DFT results

the carbon–nickel neutral-atom pair in isolation (lowest-lying state found, central collision (b = 0), energy in the centre-of-mass frame) was studied in scalar-relativistic PBE0 (remark: not checked against measurements), where its apsis of the collision at 1 eV equals 1.229 angstrom, its apsis of the collision at 3 eV equals 1.174 angstrom, its apsis of the collision at 10 eV equals 1.051 angstrom, its apsis of the collision at 30 eV equals 0.886 angstrom, its apsis of the collision at 100 eV equals 0.690 angstrom and its apsis of the collision at 300 eV equals 0.524 angstrom.